Within GGA-PBEsol, a (100)-oriented surface of Cs₂NiBr₅ (I4mm, tetragonal) (18.8 Å film) is found to have a magnetic moment of 0.12 μ_B/atom.

SrCaLaFe₃O₉ (P3m1, trigonal) was studied in BEEF-vdW, where its magnetic moment equals 0.67 μ_B/atom.

Within r²SCAN, a (100)-oriented surface of Cs₂IrFCl₅ (I4mm, tetragonal) (14.2 Å film) is found to have a magnetic moment of 0.11 μ_B/atom.

A (001)-oriented surface of MnGaGe (I4/mmm, tetragonal) (11.5 Å film) was studied in GGA-PBEsol, where its magnetic moment equals 0.65 μ_B/atom.

NbV2S6 (Cm) was studied in rVV10, where its magnetic moment equals 0.29 μ_B/atom.

Within HSE, a (001)-oriented surface of PtNi₂ (I4₁/amd, tetragonal) (5.5 Å film) is found to have a magnetic moment of 0.77 μ_B/atom.

Within HSE, a (112̄0)-oriented surface of FeCo₄Ni (P3m1, trigonal) (6.1 Å film) (remark: doubtful: the cells may differ in a second way, such as a distortion that only some of them made, so their differences needn't come from the stated change) is found to have a magnetic moment of 1.97 μ_B/atom.

Mn₂Au₁₀AlIn (I4/mmm, tetragonal) was studied in TASK, where its magnetic moment equals 0.66 μ_B/atom.

Within SOGGA, ZnOsF6 (P3) is found to have a magnetic moment of 0.25 μ_B/atom.

A (100) film of MnCo₄Ni₄ (about 11 Å thick (on the ordered crystal's own axes)) was studied in HSE, where its magnetic moment equals 1.66 μ_B/atom.

Within rVV10, a (001)-oriented surface of Pt₂Ni (I4/mmm, tetragonal) (5.5 Å film) is found to have a magnetic moment of 0.60 μ_B/atom.

Within HSE, Na₂Li₂NpO₅ (Cm, monoclinic) is found to have a magnetic moment of 0.10 μ_B/atom.

Within optB86b-vdW+SOC, NpAsS (P4/nmm, tetragonal) is found to have a magnetic moment of 1.03 μ_B/atom.

Within r²SCAN, the (010) surface of Co6Ni3Cu (Amm2) (12.3 Å film) is found to have a magnetic moment of 1.37 μ_B/atom.

A (0001) film of CoNi₂ (about 12 Å thick ({111} on the underlying cubic axes), with Pt for the outermost Ni) was studied in MVS, where its magnetic moment equals 0.94 μ_B/atom.

Y₂Fe₃Al (P6₃/mmc, hexagonal) was studied in LDA, where its magnetic moment equals 0.77 μ_B/atom.

A (110)-oriented surface of Sc₅RhIn₄ (P4/mmm, tetragonal) (8.9 Å film) was studied in LDA (remark: doubtful), where its magnetic moment equals 0.00 μ_B/atom.

Within r²SCAN, a (100)-oriented surface of Sc₄FeCo₃ (I4/mmm, tetragonal) (4.3 Å film) is found to have a magnetic moment of 0.35 μ_B/atom.

Within HSE, RbCeS2 (R-3m) is found to have a magnetic moment of 0.25 μ_B/atom.

A (110)-oriented surface of Sc₂IrCo (Fm3̄m, cubic) (6.7 Å film) was studied in HSE (remark: doubtful), where its magnetic moment equals 0.21 μ_B/atom.

Within LDA, a (100)-oriented surface of UAs₂ (P4/nmm, tetragonal) (3.9 Å film) is found to have a magnetic moment of 0.00 μ_B/atom.

Within r²SCAN, ZrMnZn₄ (F4̄3m, cubic) is found to have a magnetic moment of 0.21 μ_B/atom.

Within LDA, NaCl-type UBi is found to have a magnetic moment of 1.32 μ_B/atom.

A (110) film of Cr₃Pd₂ (about 8 Å thick, with Ta for the outermost Cr) was studied in r²SCAN (remark: doubtful), where its magnetic moment equals 0.89 μ_B/atom.